Calculated properties

Compound  System  Functional  Remark  Energy of dissociation at 0 K [eV]
the gas-phase dissociation GaMe(OMe)2⁺ (rearranged) → GaMe(OMe) + OCH3⁺ (rearranged)  -  ωB97M-V//ωB97X-D3(BJ)  not checked against measurements  2.45
gas-phase dissociation HfCl4(SMe2)⁻ → HfCl3(SMe2) + Cl⁻  -  ωB97M-V//ωB97X-D3(BJ)  not checked against measurements  2.42
gas-phase dissociation SnF4(CO)⁻ (in loosely held pieces) → SnF3(CO)⁻ (as loosely held pieces) + F  -  ωB97M-V//ωB97X-D3(BJ)  not checked against measurements  2.83
the gas-phase dissociation HtBu-amd⁺ → tBu-amd + H⁺  parent molecule: N,N'-di-tert-butylacetamidine  ωB97M-V//ωB97X-D3(BJ)  not checked against measurements  10.27
unimolecular decomposition of the isolated CoCl2(NH3) cation to CoCl2 + NH3⁺  -  ωB97M-V//ωB97X-D3(BJ)  not checked against measurements  1.83
ReO2⁺ formation from gaseous ReO2H⁺ by neutral loss of H  -  ωB97M-V//ωB97X-D3(BJ)  not checked against measurements; a ground state's spin is unsure  3.18
gas-phase dissociation SiCl(OEt)⁻ → Si(OEt) + Cl⁻  -  ωB97M-V//ωB97X-D3(BJ)  not checked against measurements  1.49
AlH2(OH2)⁺ formation from gaseous AlH3(OH2)⁺ by neutral loss of H  -  ωB97M-V//ωB97X-D3(BJ)  not checked against measurements  0.22
the gas-phase dissociation FeCp(NH2)⁺ → Fe(NH2) + Cp⁺  -  ωB97M-V//ωB97X-D3(BJ)  not checked against measurements; a structure keeps a stray imaginary mode; a ground state's spin is unsure  4.64
gas-phase dissociation TaMeCl2⁺ → TaCl2 + CH3⁺  -  ωB97M-V//ωB97X-D3(BJ)  not checked against measurements; a ground state's spin is unsure  5.70
the gas-phase dissociation tBu-amd⁺ (rearranged) → (CH3)2CNC(CH3)NC(CH3)3 + CH3⁺  parent molecule: the neutral radical of the N,N'-di-tert-butylacetamidinato ligand  ωB97M-V//ωB97X-D3(BJ)  not checked against measurements  5.30
BiBr2⁺ formation from gaseous BiBr3⁺ by neutral loss of Br  -  ωB97M-V//ωB97X-D3(BJ)  not checked against measurements  0.86
gas-phase dissociation InCl3(NHMe2)⁺ (in loosely held pieces) → InCl2(NHMe2) + Cl⁺  -  ωB97M-V//ωB97X-D3(BJ)  not checked against measurements  7.87
gas-phase dissociation InCl2(OPh)⁺ → InCl2⁺ + OPh  -  ωB97M-V//ωB97X-D3(BJ)  not checked against measurements  2.41
gas-phase dissociation ZnH(OtBu)⁺ → ZnH⁺ + OtBu  -  ωB97M-V//ωB97X-D3(BJ)  not checked against measurements  2.73
dissociation of rearranged Mo(O)HCl⁺ into MoOCl⁺ and H in the gas phase  -  ωB97M-V//ωB97X-D3(BJ)  not checked against measurements  2.72
gas-phase dissociation Ti(OEt)2⁻ → Ti(OEt) + OEt⁻  -  ωB97M-V//ωB97X-D3(BJ)  not checked against measurements; a ground state's spin is unsure  3.91
gas-phase elimination of the SiH3⁻ anion from SiH(SiH3)2⁻ to leave SiH3SiH  -  ωB97M-V//ωB97X-D3(BJ)  not checked against measurements  3.25
gas-phase dissociation Al(O2CH)2⁻ (rearranged) → Al(O2CH)⁻ (rearranged) + O2CH  -  ωB97M-V//ωB97X-D3(BJ)  not checked against measurements  5.44
the gas-phase dissociation SiHClI⁻ → SiClI⁻ + H  -  ωB97M-V//ωB97X-D3(BJ)  not checked against measurements  3.18
gas-phase dissociation AlH2(iBu)⁻ → AlH(iBu)⁻ + H  -  ωB97M-V//ωB97X-D3(BJ)  not checked against measurements  2.69
gas-phase reaction MgI(OH)⁻ → Mg(OH)⁻ + I  -  ωB97M-V//ωB97X-D3(BJ)  not checked against measurements  2.99
gas-phase dissociation ZnMe(OEt)⁻ → ZnMe⁻ + OEt  -  ωB97M-V//ωB97X-D3(BJ)  not checked against measurements; a structure keeps a stray imaginary mode; the ion is at best metastable  2.69
loss of Cl⁻ from gaseous RhOCl2⁻ to give RhOCl  -  ωB97M-V//ωB97X-D3(BJ)  not checked against measurements  2.68
B(PH3)⁺ formation from gaseous BH(PH3)⁺ by neutral loss of H  -  ωB97M-V//ωB97X-D3(BJ)  not checked against measurements  3.59
Au(C2H4)⁺ formation from gaseous AuCl(C2H4)⁺ by neutral loss of Cl  -  ωB97M-V//ωB97X-D3(BJ)  not checked against measurements  1.52
the gas-phase dissociation RuI(CO)4⁺ → Ru(CO)4⁺ + I  -  ωB97M-V//ωB97X-D3(BJ)  not checked against measurements; far from the other functionals  1.63
gas-phase dissociation SiMe2(NCO)⁺ → SiMe(NCO) + CH3⁺  -  ωB97M-V//ωB97X-D3(BJ)  not checked against measurements  5.67
gas-phase dissociation Ru(CO)4(PMe3)⁻ → Ru(CO)4⁻ + PMe3  -  ωB97M-V//ωB97X-D3(BJ)  not checked against measurements; the ion is at best metastable; a dipole-bound anion wouldn't show in this basis  0.11
gas-phase dissociation SnMe2(iPr)⁻ → SnMe2⁻ + iPr  -  ωB97M-V//ωB97X-D3(BJ)  not checked against measurements  2.26
the gas-phase dissociation Ba(OH)2⁻ → Ba(OH) + OH⁻  -  ωB97M-V//ωB97X-D3(BJ)  not checked against measurements  3.09
gas-phase dissociation Mo(cod)(CO)3⁺ → Mo(CO)3 + cod⁺  cod: 1,5-cyclooctadiene  ωB97M-V//ωB97X-D3(BJ)  not checked against measurements; far from the other functionals  4.25